DFT results

vdW-DF-cx run on FeRh2In in Fm-3m, (110) surface, 6.5 Å film finished: computed band gap Eg = 0.00 eV
WC run on (11-20) Ba2AuN surface in #166, 10.0 Å film finished: computed band gap Eg = 0.35 eV
r2SCAN run on Fe3Ga, (10-10)-oriented film, about 13 Å thick, with Ni for the outermost Fe finished: computed band gap Eg = 0.00 eV
SG4 run on (110) NbRuNiAl surface in #216, 10.7 Å film finished: computed band gap Eg = 0.00 eV
HSE06 run on (110) V3Cr5 surface in #123, 10.1 Å film finished: computed band gap Eg = 0.00 eV
HSE06 run on AuBi, (001)-oriented film, about 12 Å thick, with Ag for the outermost Au finished: computed band gap Eg = 0.00 eV
LDA run on Y8FeSb3Te2Se2 in C2/m finished: computed band gap Eg = 0.00 eV
PBEsol run on Rh5Al, (101) film, about 11 Å thick ({331} on the underlying cubic axes), with Co for the outermost Rh finished: computed band gap Eg = 0.00 eV